| Formula | Space group | Functional | Reflectance (450 nm) [%] | Reflectance (550 nm) [%] | Reflectance (633 nm) [%] | Reflectance (650 nm) [%] |
|---|---|---|---|---|---|---|
| SrLa4Se5 | I4/mmm | r²SCAN+rVV10 | 9 | 21 | 21 | 26 |
| L12 TaRh3 | #221 | r²SCAN | 60 | 64 | 59 | 57 |
| V2CrRu3 | #65 | r²SCAN | 62 | 62 | 61 | 60 |
| AgGe3Te4 | #6 | r²SCAN+rVV10 | 66 | 62 | 63 | 63 |
| Mg4In4Sn | #139 | r²SCAN | 87 | 86 | 84 | 84 |
| Ba2Pd4AgGe3 | #115 | r²SCAN | 36 | 51 | 60 | 60 |
| La4RhIrTe2 | #10 | r²SCAN+rVV10 | 46 | 39 | 36 | 34 |
| NbCd3 | Pm-3m | r²SCAN | 42 | 45 | 40 | 40 |
| LiCu2O3 | Pmmn | r²SCAN | 41 | 38 | 35 | 35 |
| Y2MgAu3Ga4 | #115 | r²SCAN | 48 | 51 | 52 | 51 |
| V3Mo3Ge2 | #155 | r²SCAN | 60 | 61 | 61 | 61 |
| TiNi2B4 | #71 | r²SCAN | 47 | 52 | 60 | 61 |